formula; space group; method; atomic volume [Å³/atom]
Ca2MgNAs; P4/mmm; PBEsol; 18.9
TiZrPtSe6; P312; r2SCAN+rVV10; 23.7